First-principles data

pyrochlore Cu2F6Hg2S by r²SCAN → magnetization 0.15 T, spin polarization at the Fermi level -100 %
CrIrV4 (Cmmm, orthorhombic) by r²SCAN → volume scaling exponent of the magnetic moment 23.4, B 188 GPa
LaMg2Zn3 (P6/mmm, hexagonal) by r²SCAN → volume 20 Å³ per atom
AmEuNiO6Sb (F-43m, cubic) by r2SCAN+U → volume 12 Å³ per atom